hydrogen-terminated Si(111) surface, neutral Sn atom on Si's site, 1.15 nm² simulation cell by r2SCAN+rVV10 => average length of the bonds to the host lattice formed by tin in the topmost atomic plane 2.53 Å, average Sn–host bond length for Sn in the second atomic layer 2.54 Å, mean Sn–host bond length d$_{avg}$ at a site in the third atomic layer 2.54 Å, mean length of the Sn atom's bonds to the host (in the fourth atomic layer) 2.52 Å, mean length of the Sn atom's bonds to the host (in the eighth atomic layer) 2.52 Å
clean Si(001)-2×1, with its top two layers of Ge, neutral Sn atom on Si's site, 2.36 nm² cell by r2SCAN+rVV10 (remark: includes a rearrangement of the surface) => mean length of the Sn atom's bonds to the host (in the third atomic layer (under a dimer row)) 2.78 Å
clean Si(001)-2×1, with its top layer of P, neutral Sn atom on Si's site, 2.36 nm² cell by r2SCAN+rVV10 (remark: includes a rearrangement of the surface) => mean length of the Sn atom's bonds to the host (in the third atomic layer (under a dimer row)) 2.50 Å